DFT results

At the LDA level, a substitutional phosphorus impurity at the nitrogen site (site 4 of 5) in Hf₈CN₅ (space group P1, no. 1) (1 out of 10) (remark: doubtful: it includes the strain energy of another functional's geometry) shows an energy of substitution of 3.86 eV.
According to r2SCAN+rVV10, the (001) surface of TiTa (space group P4/nmm, no. 129) (d_slab = 6.4 Å) has a work function Φ of 3.35 eV.
According to r²SCAN, Sr₄Cu₄SOSe₂F₄ (space group I4mm, no. 107) (remark: doubtful) has a direction-averaged hole mass mh (harmonic mean) of 1.037 m_e.
At the GGA-PBEsol level, the (101̄0) surface of Ba₂Au₆Ge₃ (space group P6̄2m, no. 189) (d_slab = 20.5 Å) shows a surface energy γ of 0.62 J/m2.
According to SevenNet-l3i5 (machine-learned potential), Y₃ScPd₈Cu₄ (space group Immm, no. 71) has a bulk modulus B of 113 GPa.
According to HSE06, the (010) surface of Ca₂PtP (space group Amm2, no. 38) (d_slab = 8.6 Å) (remark: doubtful: it includes the strain energy of another functional's geometry) has a surface energy γ of 0.80 J/m2.
According to PET-OMAD-S (machine-learned potential), the (100) surface of KAuSe (space group Cmcm, no. 63) (d_slab = 9.7 Å) has a surface energy γ of 0.16 J/m2.
At the GGA-PBEsol level, the (110) surface of Sr₂AuBi (space group Fm3̄m, no. 225) (d_slab = 5.6 Å) shows a surface energy γ of 0.53 J/m2.
At the HSE06 level, Sc₄TiN₄ (space group I4/m, no. 87) shows a mean density of states in a window of roughly ±0.2 eV centred on EF of 0.328 states/eV per atom.
According to r2SCAN+rVV10, a substitutional lead impurity at the silicon site (site 3 of 4) in ordered Sn₀.₀₆₂₅Si₀.₄₃₇₅Ge₀.₅ (space group P4̄m2, no. 115) (1 out of 14) has a calculated largest Eg near the Fermi energy of 0.295 eV and a calculated gap between the highest occupied and lowest unoccupied levels of 0.295 eV.
According to r²SCAN, a substitutional platinum impurity at the cobalt site in Zr₂Co₃Al (space group P6₃/mmc, no. 194) (Pt doping level: 5.56%) (remark: doubtful: the average over energy may be far from the value at the Fermi level itself, and can even change the other way) has a mean density of states in a window of roughly ±0.4 eV centred on EF of 0.857 states/eV per atom.
At the HSE06+D3 level, Mg₂Al₂Se₃Te₂ (space group P3̄m1, no. 164) (remark: doubtful: two programs disagree under rVV10) shows a direction-averaged hole mass mh (harmonic mean) of 0.661 m_e.
At the optPBE-vdW level, Ru₂Cu₃Al₅ (space group C2/m, no. 12) shows a calculated bandgap energy of 0.00 eV.
At the GGA-PBEsol level, the (110) surface of Pt₄PdAu (space group P4/mmm, no. 123) (d_slab = 7.9 Å) shows a calculated bandgap energy of 0.00 eV.
At the r²SCAN level, C substituting for N (site 2 of 2) in In6N2P3As (space group P3m1) (1 in 8) (remark: doubtful: the moment doesn't fit the electron count, so bands are partly filled on this k-mesh) shows a net spin magnetic moment per cell of 0.669 Bohr magnetons and a max. atomic spin moment ms of 0.077 Bohr magnetons.
At the LDA level, a neutral silver vacancy defect (site 2 of 2) in ordered AgGa₀.₅Al₀.₅O₂ (space group I4̄, no. 82) (cell size N_atoms = 32) shows a calculated largest Eg near the Fermi energy of 0.707 eV and a calculated gap between the highest occupied and lowest unoccupied levels of 0.000 eV.
According to HSE06, Na₆H₂Cl₃F (space group Cm, no. 8) has a F–neighbour distance averaged over the 6 closest atoms of 2.496 Å and a Cl–neighbour distance averaged over the 6 closest atoms of 2.750 Å.
At the GGA-PBEsol level, the (11-20) surface of CaRuO3 (space group R-3c) (8.2 Å film) shows a work function Φ of 4.57 eV.
According to HISS, the (101̄1) surface of Y₃Se₂ (space group R3̄c, no. 167) (d_slab = 11.3 Å) has a calculated bandgap energy of 0.00 eV.
According to GGA-PBEsol, a film with its surfaces parallel to the (001) planes of AuSn₄ (around 10 angstroms thick, outermost tin swapped out for silver) has a mean density of states in a window of roughly ±0.2 eV centred on EF of 0.470 states/eV per atom.
According to GGA-PBEsol, the (112̄0) surface of Zr₂TaC₂N (space group P3m1, no. 156) (d_slab = 4.8 Å) has a surface energy γ of 3.36 J/m2.
At the GGA-PBEsol level, the (001) surface of ZrTiGe (space group I4/mmm) (22.3 Å film) shows a work function Φ of 3.28 eV.
According to AM05, a substitutional titanium impurity at the hafnium site (15-fold site) in Hf₂Ni₁₂P₇ (space group P6̄, no. 174) (1 out of 4) (remark: doubtful: it includes the strain energy of another functional's geometry) has an energy of substitution of 0.48 eV.
At the HISS level, the (112̄0) surface of ScAuIn (space group P6₃/mmc, no. 194) (d_slab = 9.5 Å) shows a work function Φ of 4.26 eV.
According to HSE06, a substitutional bromine impurity at the sulfur site (site 2 of 2) in Sc₂S₃ (space group Fddd, no. 70) (1 out of 24) (remark: doubtful: it includes the strain energy of another functional's geometry) has an energy of substitution of 0.74 eV.
According to rVV10, CaFAt (space group P4/nmm, no. 129) (remark: without LO-TO splitting) has a maximum zone-center phonon frequency (no LO-TO splitting) of 308 cm⁻¹.
At the SevenNet-l3i5 (machine-learned potential) level, the (010) surface of CoFe2Se4 (space group C2/m) (5.2 Å film) shows a surface energy γ of 0.43 J/m2.
According to MACE-MPA-0 (machine-learned potential), the (110) surface of AuAg₄Sn (space group Amm2, no. 38) (d_slab = 7.7 Å) (remark: doubtful: the cells may differ in a second way, such as a distortion that only some of them made, so their differences needn't come from the stated change) has a surface energy γ of 0.50 J/m2.
At the BEEF-vdW level, the (100) surface of Ir₃Zn₇ (space group C2/m, no. 12) (d_slab = 6.7 Å) (remark: doubtful: it includes the strain energy of another functional's geometry) shows a surface energy γ of 1.59 J/m2.
At the HSEsol level, a neutral H interstitial in LaScCu4 (space group P6/mmm) (24-atom cell) shows a mean density of states in a window of roughly ±0.4 eV centred on EF of 0.559 states/eV per atom.
According to HSE06, NbPtGe (space group Pnma, no. 62) has a mean density of states in a window of roughly ±0.4 eV centred on EF of 0.417 states/eV per atom.
At the HSE06 level, the (001) surface of W3GaAl3Ge2 (space group C2) (6.7 Å film) shows a work function Φ of 4.34 eV.